According to PBEsol on HSE06 geometries, a complex of O-site C and O-site C (C(O)–C(O)) in corundum (Al2O3) (charge -1, spin 1/2, about C1 symmetry, nucleus: Al with 3 O at 1.79 to 1.84 Å and 2 C at 1.93 to 1.95 Å, 1.95 Å from the atom with the most spin) has a quadrupole coupling constant C_Q(²⁷Al) of -11.9 MHz and an integrated spin magnetization in the atom's Voronoi volume of 0.095 electrons. At the HSE06 hybrid DFT level, a complex of Al-site Ga and Al-site Zn (Ga(Al)–Zn(Al)) in AlN (charge 0, spin 1/2, about Cs symmetry, nucleus: Al with 4 N at 1.87 to 1.90 Å, 1.9 Å from the atom with the most spin, mean of 2 alike) shows a quadrupole coupling constant C_Q(²⁷Al) of 4.85 MHz, an electric field gradient asymmetry parameter of 0.47, an integrated spin magnetization in the atom's Voronoi volume of -0.002 electrons, a PAW-sphere s spin population of the atom of -0.003 electrons, a local p-channel spin population (PAW-sphere projection) of -0.004 electrons and a d-orbital spin population in the atom's PAW sphere of 0.003 electrons.